Calculated properties

Compound, Symmetry, Method, Result
V5Zn2Ga2, C2/m, DFT-r2SCAN, first-neighbor distance r(V–V) 2.53 angstrom; V–Ga nearest-neighbor distance 2.55 angstrom; Zn–Ga nearest-neighbor distance 2.60 angstrom; V–Zn nearest-neighbor distance 2.62 angstrom
PbNi(SeO₃)₂, Cmc2₁, r2SCAN+U, Se–O nearest-neighbor distance 1.70 angstrom; Ni–O nearest-neighbor distance 2.04 angstrom; Pb–O nearest-neighbor distance 2.55 angstrom
Sc₂WC₂, C2/c, DFT-r2SCAN, W–C nearest-neighbor distance 2.02 angstrom; Sc–C nearest-neighbor distance 2.29 angstrom
Rb₄LiF₆, Cc, DFT-r2SCAN, Li–F nearest-neighbor distance 1.81 angstrom; first-neighbor distance r(F–F) 2.01 angstrom; Rb–F nearest-neighbor distance 2.65 angstrom
CoSbO₂Br, P2₁/m, r2SCAN+U+rVV10, Sb–O nearest-neighbor distance 2.02 angstrom; Co–O nearest-neighbor distance 2.09 angstrom; Co–Br nearest-neighbor distance 2.55 angstrom
LaScPd₂Ge₂, P3̄m1, DFT-r2SCAN, Pd–Ge nearest-neighbor distance 2.55 angstrom; Sc–Pd nearest-neighbor distance 2.84 angstrom; La–Ge nearest-neighbor distance 3.25 angstrom
Ba₂FeSnO₆, P4/mmm, r2SCAN+U, Fe–O nearest-neighbor distance 1.92 angstrom; Sn–O nearest-neighbor distance 2.03 angstrom; Ba–O nearest-neighbor distance 2.79 angstrom
PdPtCuAl, F-43m, DFT-r2SCAN, Pd–Al nearest-neighbor distance 2.61 angstrom; Pd–Cu nearest-neighbor distance 2.61 angstrom; Pt–Cu nearest-neighbor distance 2.61 angstrom
HfPd₅P, P4/mmm, DFT-r2SCAN, Pd–P nearest-neighbor distance 2.45 angstrom; Hf–Pd nearest-neighbor distance 2.81 angstrom
Sc₆AgAl₅, Cmmm, DFT-r2SCAN, Sc–Ag nearest-neighbor distance 2.93 angstrom; Sc–Al nearest-neighbor distance 2.93 angstrom
LaY, Pmmn, DFT-r2SCAN, La–Y nearest-neighbor distance 3.66 angstrom
CrSiS3, R-3, r2SCAN+rVV10, Si–S nearest-neighbor distance 2.14 angstrom; Cr–S nearest-neighbor distance 2.45 angstrom
Ag₃SeF₂, Immm, DFT-r2SCAN, Ag–F nearest-neighbor distance 2.31 angstrom; Ag–Se nearest-neighbor distance 2.62 angstrom
Pt2AuGa4, C2/m, DFT-r2SCAN, Pt–Ga nearest-neighbor distance 2.53 angstrom; Au–Ga nearest-neighbor distance 2.71 angstrom
Ti₄Mn₃Au, P4/mmm, DFT-r2SCAN, Ti–Mn nearest-neighbor distance 2.54 angstrom; Ti–Au nearest-neighbor distance 2.84 angstrom
Ag3Zn8, C2/m, DFT-r2SCAN, Ag–Zn nearest-neighbor distance 2.72 angstrom; first-neighbor distance r(Zn–Zn) 2.72 angstrom
Ca₂RhO₃, Immm, DFT-r2SCAN, Rh–O nearest-neighbor distance 1.90 angstrom; Ca–O nearest-neighbor distance 2.27 angstrom
PdTe₂Se₄I₂, P1̄, r2SCAN+rVV10, first-neighbor distance r(Se–Se) 2.37 angstrom; Pd–Te nearest-neighbor distance 2.57 angstrom; Pd–I nearest-neighbor distance 2.64 angstrom
Fr₂NaAs, P6₃/mmc, r2SCAN+rVV10, Na–As nearest-neighbor distance 3.05 angstrom; Fr–Na nearest-neighbor distance 3.72 angstrom
La3YN4, P2/c, DFT-r2SCAN, Y–N nearest-neighbor distance 2.50 angstrom; La–N nearest-neighbor distance 2.57 angstrom
Y₇In₃N₂, Cmmm, DFT-r2SCAN, Y–N nearest-neighbor distance 2.36 angstrom; Y–In nearest-neighbor distance 3.25 angstrom
Tl₂GaPuBr₆, P2₁/c, r2SCAN+U, Pu–Br nearest-neighbor distance 2.87 angstrom; Ga–Br nearest-neighbor distance 3.09 angstrom; Tl–Br nearest-neighbor distance 3.28 angstrom
C₂H₁₁N₂O₄P, P2₁/c, r2SCAN+rVV10, H–O nearest-neighbor distance 1.00 angstrom; H–N nearest-neighbor distance 1.04 angstrom; C–H nearest-neighbor distance 1.09 angstrom; P–O nearest-neighbor distance 1.52 angstrom
YCo₄Sn₂Ge₄, I4̄2m, DFT-r2SCAN, Co–Ge nearest-neighbor distance 2.28 angstrom; Co–Sn nearest-neighbor distance 2.56 angstrom; Y–Ge nearest-neighbor distance 3.02 angstrom